We ran rev-vdW-DF2 on Ir-doped stepped Mo(321) (one dopant atom on the Mo site 0.7 Å below the surface) and found that its Ir z-coordinate relative to the top atoms of the clean slab (positive towards vacuum) is -0.85 angstrom, its distance of Ir from the ideal lattice position is 0.11 angstrom, its nearest-neighbor Ir–Mo distance is 2.57 angstrom, its atoms-in-molecules (AIM) charge of iridium is -1.11 e and its Δr_max (host atoms) is 0.08 angstrom.